Calculated properties

| formula | space group | case | functional | remark | surface energy γ [J/m2] |
|---|---|---|---|---|---|
| Pt4Ag | R-3m | (0001) surface, 11.6 Å thick film | optPBE-vdW | doubtful: it includes the strain energy of another functional's geometry | 1.64 |
| CoPt2Ni | Pmm2 | (110) surface, 8.6 Å thick film | LDA | doubtful: it includes the strain energy of another functional's geometry | 2.52 |
| BaSr3Sb2O | I4mm | (100) surface, 5.0 Å film | SevenNet-l3i5 (machine-learned potential) | - | 0.39 |
| CoNi2Cu2 | P-3m1 | (0001) surface, 10.2 Å thick film | PET-OMat-S (machine-learned potential) | - | 1.40 |
| HfTaNb | P3m1 | (11-20) surface, 11.7 Å thick film | HSE06 | doubtful: it includes the strain energy of another functional's geometry | 2.19 |
| Mg4CuIn | C2/c | (001) surface, 9.9 Å thick film | MACE-MPA-0 (machine-learned potential) | - | 0.76 |
| ZrNb2VN4 | Imm2 | (100) surface, 5.9 Å film | PBEsol | - | 2.74 |
| Rb2PdH2 | I4/mmm | (001) surface, 19.0 Å thick film | HSE06 | - | 0.09 |